Calculated properties

Crystal; System; Functional; Remark; Shortest bond from adsorbate N to surface Au [Å]
NH2 adsorbed on bare Au(111); coverage 0.86 per nm², intact; vdW-DF2; "may include a relaxation of the slab itself; the real surface's reconstruction is left out"; 2.24